Calculated properties

Task: estimate the DFT-r2SCAN result for an O atom (bonded to 2 Ga and 1 Zn; 3.11 Å from the defect) at an O vacancy (charge +2; the missing O was bonded to 1 In, 1 Ga and 1 Zn; nearest metals Zn at 2.0 Å, Ga at 2.3 Å, In at 2.5 Å, Ga at 3.1 Å and Ga at 3.3 Å) in InGaZnO4 in the amorphous phase (remark: not checked against measurements; a learned potential made the glass; without the cell's charged background, about 0.2 eV higher per unit of positive charge; with the core hole its sign may differ).
Answer: initial-state O 1s core-level binding energy shift relative to the O average in the defect-free film 0.07 eV and initial-state ΔBE(O 1s) vs. the same atom without the defect -0.04 eV